When MoO2Br2 on Si-terminated tetragonal MoSi2(112) in the presence of preadsorbed bromine (6.5 × 10¹⁴ atoms/cm²) (1.24 nm² surface supercell) is calculated with r²SCAN+rVV10//rev-vdW-DF2 (remark: the same calculation in rev-vdW-DF2 missed its lab check on clean surfaces; the surface itself rearranges; it may split as it lands; the layer has a lower arrangement that the search missed), the ΔE_ads (negative for stable adsorption) is -2.35 eV.
We ran r²SCAN+rVV10 on clean monoclinic HfO2(-111) substrate after WCl6 adsorption (associative (non-dissociative) adsorption at 0.76 nm⁻²) (remark: not checked against measurements; at best metastable, as a reacted form is lower in r2SCAN+rVV10; a bond of the surface opens) and found that its binding energy to the surface (negative if bound) is -1.71 eV.
When CH3CH2OH adsorbed on Ir(111) precovered with 1.9 (EtCp) per nm² (1.61 nm² cell) is calculated with r²SCAN+rVV10//rev-vdW-DF2 (remark: the same calculation in rev-vdW-DF2 missed its lab check on clean surfaces), the ΔE_ads (negative for stable adsorption) is -0.75 eV.
When SiHMe3 adsorbed on Si(111), with one Cl on each top Si atom (coverage 0.87 per nm², intact) is calculated with r²SCAN+rVV10 (remark: not checked against measurements), the binding energy to the surface (negative if bound) is -0.28 eV.
We ran optB88-vdW//rev-vdW-DF2 on HMe-amd adsorbed on Al-terminated NiAl(100) (HMe-amd: N,N'-dimethylacetamidine) (remark: the same calculation in rev-vdW-DF2 missed its lab check) and found that its ΔE_ads (negative for stable adsorption) is -3.29 eV and its formation energy E_f with respect to gaseous CH4, NH3 and H2 is 1.20 eV.
When SiF4 on pristine hexagonal wurtzite ZnO(10-10) (associative (non-dissociative) adsorption at 0.75 nm⁻²) is calculated with HSE06-D3//r²SCAN+rVV10 (remark: not checked against measurements), the binding energy to the surface (negative if bound) is -1.91 eV.
We ran rev-vdW-DF2 on Ti(CH3)Cl3 adsorbed on the Si-terminated (111) face of C54-type TiSi2 after preadsorption of 10.3 Cl atoms per nm² (1.36 nm² surface supercell) (remark: this method missed its lab check on clean surfaces; the surface itself rearranges; the layer rearranges into a lower form than its reference; it may split as it lands; the layer has a lower arrangement that the search missed; may include a further rebuilding of the surface) and found that its ΔE_ads (negative for stable adsorption) is -0.42 eV.
When SiH3CH3 adsorbed on Cl-precovered (9.5 nm⁻²) Si-terminated NiSi2(111) (1.15 nm² surface supercell) is calculated with r²SCAN+rVV10//rev-vdW-DF2 (remark: the same calculation in rev-vdW-DF2 missed its lab check on clean surfaces; the surface itself rearranges), the ΔE_ads (negative for stable adsorption) is -0.24 eV and the ΔE_ads relative to the clean surface (positive = weaker adsorption) is 0.04 eV.
When Ni(iPr-amd)2 adsorbed on Ni/Si-terminated NiSi(010) (axes b < a < c) (iPr-amd: N,N'-diisopropylacetamidinate) is calculated with optB88-vdW//rev-vdW-DF2 (remark: the same calculation in rev-vdW-DF2 missed its lab check; the surface itself rearranges), the ΔE_ads (negative for stable adsorption) is -3.80 eV and the reaction energy to form it from solid nickel and gaseous CH4, NH3 and H2 is 10.87 eV.
When hexafluorobutadiene adsorbed on bare GaN(10-10) (coverage 1.01 per nm², intact) is calculated with rev-vdW-DF2//r²SCAN+rVV10 (remark: not checked against measurements), the binding energy to the surface (negative if bound) is -3.06 eV.
We ran RPBE//rev-vdW-DF2 on Al(CH3CH(CH2)CH3)3 adsorbed on Al/Sc-terminated Al3Sc(111) precovered with 2.0 acac per nm² (2.03 nm² cell, acac: acetylacetonate) (remark: the same calculation in rev-vdW-DF2 missed its lab check on clean surfaces) and found that its ΔE_ads (negative for stable adsorption) is 2.11 eV.
When aniline adsorbed on hydroxylated monoclinic ZrO2(001), with 7.5 bridging OH per nm² (associative (non-dissociative) adsorption at 0.93 nm⁻²) is calculated with r²SCAN+rVV10 (remark: not checked against measurements), the binding energy to the surface (negative if bound) is -1.22 eV.